Calculated properties

diamond cubic Si (space group Fd-3m), Zn on Si's site next to interstitial Cu, charge 0, spin 1/2, about Cs symmetry, nucleus: Si with 4 Si at 2.36 to 2.37 Å, 3.82 Å from the atom with the most spin, mean of 2 alike by PBEsol on HSE06 geometries → integrated spin magnetization in the atom's Voronoi volume 0.024 electrons